Computed values

Crystal, Symmetry, System, Functional, Result
tetragonal PdNiInSn, P4mm, -, SevenNet-0 (machine-learned potential), elastic tensor component C11 88.66 GPa; elastic tensor component C12 97.73 GPa; elastic tensor component C13 76.81 GPa; elastic tensor component C33 155.5 GPa; elastic tensor component C44 -19.94 GPa
tetragonal PbHgZnTe3, I4mm, under 1 GPa, PBEsol+D3(BJ), calculated band gap 0.00 eV
monoclinic Ga3Al2N2Sb3, Cm, -, DFT (r2SCAN), cell volume per atom 20.1 Å3/atom
monoclinic HfVPt2S8, P2/m, -, rev-vdW-DF2, mass density 6.279 g/cc; average nearest-neighbor distance 2.419 angstrom; a 7.972 angstrom; unit-cell edge length b 3.524 angstrom; unit cell dimension c 8.259 angstrom; angle between the a and c axes of the conventional cell 93.27 degrees